DFT results

Task: estimate the DFT-LDA result for LaCrCl2F4 (space group I4/mmm).
Answer: maximum spin magnetic moment on a single atom 2.639 Bohr magnetons, magnetocrystalline anisotropy energy (positive for an easy axis) 0.005 meV atom⁻¹, MAE per unit volume (positive for easy-axis anisotropy) 0.034 MJ/m³ and element-resolved orbital moment for the most magnetic element -0.053 Bohr magnetons

Q: What does DFT-LDA give for V₈Al (space group Immm, orthorhombic)?
A: The density of electronic states g(E) within roughly 0.2 eV on either side of the Fermi level is 1.356 states/eV per atom.

Q: What does DFT (PBEsol) give for Li₇TaO₆ (space group R3, rhombohedral)?
A: The heat of formation is -2.3 eV/atom.

Task: estimate the WC result for ordered SrHf₀.₅Ti₀.₅O₃ (space group P4/mmm, tetragonal) (at 2.5 GPa).
Answer: atomic volume 13 Å³/atom

Q: What does HSE06 hybrid DFT give for Hf₂IrPtCu₂Al₂ (space group P4̄m2, tetragonal) (on the lattice of Ti2IrPtCu2Al2)?
A: The calculated band gap E_g is 0.0 eV.

Task: estimate the HSE06 hybrid DFT result for Bi₁₂HfO₂₀ (space group I23, cubic).
Answer: calculated smallest direct gap 3.993 eV

Q: What does r2SCAN meta-GGA give for tetragonal Mo2B (space group I4/mcm)?
A: The a is 5.544 Å, the length of lattice vector c is 4.757 Å, the D_calc is 9.209 g cm⁻³, the avg. NN distance r_NN is 2.377 Å, the minimum distance from B to its nearest neighbors is 2.377 Å and the longest center-to-vertex distance in the B coordination polyhedron is 2.379 Å.
When Mo2B (I4/mcm) is measured, a = 5.547, c = 4.739 Å (C16) and the density is 9.2 g/cm³ (tetragonal, 298 K).

Task: estimate the DFT (PBEsol) result for ZrNbVN₃ (space group Imm2, orthorhombic) (-0.8% biaxial strain in the (001) plane).
Answer: a 3.038 Å, length of lattice vector b 4.341 Å, length of lattice vector c 9.343 Å, D_calc 7.468 g cm⁻³, avg. NN distance r_NN 2.120 Å and minimum distance from N to its nearest neighbors 2.051 Å